α-cristobalite SiO2(101) with 4.9 Si-H per nm², etch step (*O)3SiH + HF(g) + NH3(g) → (*O)3SiF + H2(g) + NH3(g) (HF replacing H, with NH3 as the proton's relay), 1.63 nm² cell; rev-vdW-DF2//r²SCAN+rVV10 (remark: not checked against measurements); total binding energy of the two coadsorbed reactants relative to the free molecules and surface (negative if bound) -0.89 eV; ΣE(isolated products) − ΣE(isolated reactants) -1.37 eV; energy of the adsorbed products relative to the separated reactants -1.62 eV; combined desorption energy of the two volatile products 0.25 eV